Calculated properties

formula, space group, system, theory, remark, result
monoclinic ZrO2, P21/c, "Au on Zr's site, net spin 1 μB at charge +2 and 0 μB at charge +1, in a metastable form at charge +1", r²SCAN, "one charge would lose its carrier to a band; the host also self-traps holes; from an extrapolated curve; such barriers missed their lab check, and real ones can be far lower", classical capture barrier from the configuration-coordinate curves (hole capture at charge +1) 0.32 eV; Marcus capture barrier (hole capture at charge +1) 0.34 eV
monoclinic Ga₂O₃, -, "zinc on the gallium site complexed with a hydrogen interstitial defect, gallium site having 4 oxygen neighbours, mean distance 1.84 Å, excess of spin-up over spin-down worth 1 μB at charge +1 and 0 μB at charge 0", DD-r²SCAN, "such barriers missed their lab check, and real ones can be far lower", classical capture barrier from the configuration-coordinate curves (electron capture at charge +1) 1.11 eV; Marcus capture barrier (electron capture at charge +1) 1.51 eV